First-principles data

crystal, symmetry, case, functional, remark, result
ZrTaN, P4/nmm, (110) surface, the study of adsorption in HSE06 (starting from r2SCAN's structures), -, CO adsorption energy (HSE06) -3.033 eV
(110)-oriented SrAcCrO₄ surface, "I4mm, #107", -, the study of adsorption in HSE06 (starting from r2SCAN's structures), -, CO adsorption energy (HSE06) -0.69 eV
(0001)-oriented InNbO₃ surface, "R3̄, #148", -, the study of adsorption in HSE06 (starting from r2SCAN's structures), -, CO adsorption energy (HSE06) 0.01 eV
(100)-oriented ordered CuGa₀.₅Al₀.₅Te₂ surface, "I4̄, #82", -, the study of adsorption in HSE06 (starting from r2SCAN's structures), -, CO adsorption energy (HSE06) -0.87 eV
(0001)-oriented GeSiTe₃ surface, "P3̄1m, #162", -, the study of adsorption in HSE06 (starting from r2SCAN+rVV10's structures), -, CO adsorption energy (HSE06) 0.02 eV
Y2Ni12Si7, P-6, (10-10) surface, the study of adsorption in HSE06 (starting from r2SCAN's structures), on one of two sides that nearly tie, CO adsorption energy (HSE06) -1.60 eV; HSE06 adsorption energy difference E_ads(H) − E_ads(CO) 0.73 eV
(010)-oriented Ag₂HgSiSeS₃ surface, "Cm, #8", -, the study of adsorption in HSE06 (starting from r2SCAN's structures), -, CO adsorption energy (HSE06) -0.28 eV
(112̄0)-oriented Zr₃TeCl₇ surface, "P3m1, #156", -, the study of adsorption in HSE06 (starting from r2SCAN+rVV10's structures), -, CO adsorption energy (HSE06) -0.71 eV
Ti3WMo2B4, Amm2, (122) surface, the study of adsorption in HSE06 (starting from r2SCAN's structures), -, CO adsorption energy (HSE06) -2.656 eV
Ta4Nb3Pt, P4/mmm, (110) surface, the study of adsorption in HSE06 (starting from r2SCAN's structures), -, CO adsorption energy (HSE06) -3.196 eV
(010)-oriented CsSbI₄ surface, "C2/c, #15", -, the study of adsorption in HSE06 (starting from r2SCAN+rVV10's structures), -, CO adsorption energy (HSE06) -0.08 eV
(201)-oriented Na₂MgBr₄ surface, "Cmmm, #65", -, the study of adsorption in HSE06 (starting from r2SCAN+rVV10's structures), -, CO adsorption energy (HSE06) -0.23 eV
(0001)-oriented Ge₅Te₆ surface, "R3̄m, #166", -, the study of adsorption in HSE06 (starting from r2SCAN+rVV10's structures), -, CO adsorption energy (HSE06) 0.00 eV
(100)-oriented ordered Ge₀.₅Si₀.₅S₂ surface, "P2₁/c, #14", slab: large, the study of adsorption in HSE06 (starting from r2SCAN+rVV10's structures), -, CO adsorption energy (HSE06) 0.01 eV
(010)-oriented ordered Mg₀.₅Zn₀.₅Se surface, "Pmn2₁, #31", -, the study of adsorption in HSE06 (starting from r2SCAN's structures), -, CO adsorption energy (HSE06) -0.21 eV
LiMgAs, F-43m, (110) surface, the study of adsorption in HSE06 (starting from r2SCAN's structures), -, CO adsorption energy (HSE06) -0.30 eV
(0001)-oriented HgSb₄Te₇ surface, "P3̄m1, #164", -, the study of adsorption in HSE06 (starting from r2SCAN+D4's structures), on one of two sides that nearly tie, CO adsorption energy (HSE06) 0.00 eV
(011)-oriented AgVOF₄ surface, "P2₁/c, #14", -, the study of adsorption in HSE06 (starting from r2SCAN's structures), -, CO adsorption energy (HSE06) -0.62 eV
(001)-oriented B19 MoPt surface, -, -, the study of adsorption in HSE06 (starting from r2SCAN's structures), -, CO adsorption energy (HSE06) -1.627 eV
hcp Ru, P63/mmc, (0001) surface, the study of adsorption in HSE06 (starting from r2SCAN's structures), -, CO adsorption energy (HSE06) -2.004 eV
(112̄0)-oriented CdAlSbS surface, "R3m, #160", -, the study of adsorption in HSE06 (starting from r2SCAN+rVV10's structures), -, CO adsorption energy (HSE06) -0.43 eV
(010)-oriented Ag₂HgSnTe₃S surface, "Cm, #8", -, the study of adsorption in HSE06 (starting from r2SCAN's structures), -, CO adsorption energy (HSE06) -0.07 eV